Computed values

formula; symmetry; case; functional; remark; result
SnTi2Mg; No. 123; with the lattice vectors of MgSc2Sn; vdW-DF-C09; doubtful; total magnetic moment per atom 0.00 μB per atom
MoHfS2Te2; No. 156; -; vdW-DF; -; enthalpy of formation -0.85 eV per atom
SrSc2In3; P4/mmm; -; HISS; -; calculated band gap 0.00 eV
AuMnTiHf; No. 99; -; DFT-HSE06; -; mean atomic volume 16.3 Å3/atom
WCoP2; No. 194; -; r2SCAN+rVV10; -; mean atomic volume 13.0 Å3/atom
Pb4SeS2Te; No. 47; -; DFT-PBEsol; -; mean atomic volume 28.4 Å3/atom
MgSn2O2Cl2; No. 12; -; r2SCAN+rVV10; -; mean atomic volume 19.6 Å3/atom
Pt6Ge2Si; No. 189; -; MACE-MPA-0 (machine-learned potential); -; frequency of the lowest Γ-point optical mode (negative values denote imaginary frequencies) 36.53 cm-1